Simulation summary

We ran r2SCAN+rVV10 on Ni3FeSe8 in C2/m, #12 and found that its principal component of the electric field gradient at the iron site is -6.14 ×10²¹ V/m² and its η_Q(Fe) is 0.82. When NiAu2Bi4 in R-3m, #166 is calculated with r2SCAN+rVV10, the principal component of the electric field gradient at the gold site is -6.92 ×10²¹ V/m² and the η_Q(Au) is 0.00. When Cu5AuZn7 in Imm2 is calculated with r²SCAN, the principal component of the electric field gradient at the gold site is 4.22 ×10²¹ V/m², the η_Q(Au) is 0.04, the absolute value of eQV_zz/h at the gold nucleus is 55.8 MHz and the highest NQR transition frequency for Au is 27.9 MHz. When Ca12Au6Al in Im-3, #204 is calculated with r²SCAN, the principal component of the electric field gradient at the gold site is 19.6 ×10²¹ V/m² and the η_Q(Au) is 0.46. When GdOs2GeSi in I4mm, #107 is calculated with r²SCAN, the principal component of the electric field gradient at the osmium site is 16.5 ×10²¹ V/m² and the η_Q(Os) is 0.57. We ran r²SCAN on HfZrPdAu in P4mm, #99 and found that its principal component of the electric field gradient at the gold site is -19.1 ×10²¹ V/m², its η_Q(Au) is 0.00, its absolute value of eQV_zz/h at the gold nucleus is 253 MHz and its highest NQR transition frequency for Au is 127 MHz. When YAuSnSe3 in Pnma, #62 is calculated with r2SCAN+rVV10, the principal component of the electric field gradient at the gold site is -33.9 ×10²¹ V/m², the η_Q(Au) is 0.29, the absolute value of eQV_zz/h at the gold nucleus is 449 MHz and the highest NQR transition frequency for Au is 227 MHz. When Sc4Ag3Au2 in P-3m1, #164 is calculated with r²SCAN, the principal component of the electric field gradient at the gold site is 12.3 ×10²¹ V/m², the η_Q(Au) is 0.00, the absolute value of eQV_zz/h at the gold nucleus is 163 MHz and the highest NQR transition frequency for Au is 81.4 MHz.